Computed values

Within DFT-r2SCAN, the V_Rh–I complex in RhAl in Pm-3m (I adjacent to 8 Al and 6 Rh) is found to have a shortest I-Al interatomic distance of 2.75 Å, a shortest I-Rh interatomic distance of 3.01 Å and a d(I–V_Rh) with the vacancy at the nearest ideal Rh site of 0.00 Å.